Computed values

Crystal, Space group, System, Method, Remark, Result
AlPSeZn, R3m, "point defect O_{P}, growth conditions most conducive to defect formation", r2SCAN with HSE06 band edges, -, defect formation energy of the +1 charge state for EF at the valence band edge 1.12 eV; defect formation energy of the -1 charge state for EF at the valence band edge 4.71 eV
GeO14Ti3Y4, R-3m, "point defect Al_{Ti}, growth conditions most conducive to defect formation", r2SCAN with HSE06 band edges, further charges may be stable, defect formation energy of the -1 charge state for EF at the valence band edge 2.30 eV
alpha-B6O, -, "point defect C_{O}, growth conditions most conducive to defect formation", r2SCAN with HSE06 band edges, further charges may be stable, defect formation energy of the 0 charge state for EF at the valence band edge 0.34 eV; defect formation energy of the -1 charge state for EF at the valence band edge 2.46 eV
Bi2Si3O9, P63/m, "Sn on Bi's site, in the growth that favours it most", r2SCAN with HSE06 band edges, -, defect formation energy of the +1 charge state for EF at the valence band edge -0.24 eV; defect formation energy of the 0 charge state for EF at the valence band edge 1.68 eV; defect formation energy of the -1 charge state for EF at the valence band edge 4.03 eV